{"formula": "Sb2Te3", "sg": "R-3m", "case": "sheet, 1 layer", "xc": "PBEsol+D3(BJ)", "cleaving energy [J/m^2]": 0.79}